zinc-blende Si0.5Ge0.5, gold dopant on a silicon site (Au_Si), an ordered alloy, net spin 2 μB at charge +1 and 1 μB at charge 0 by DD-r2SCAN + one-dimensional multiphonon theory with HSE06 coupling (remark: the spin is unsure; a lower electronic state was found; from an extrapolated curve; such values missed their lab check badly, and real capture can be far faster) => σp(T = 300 K) for direct multiphonon capture of a hole at a defect of charge 0 3.3e-14 cm²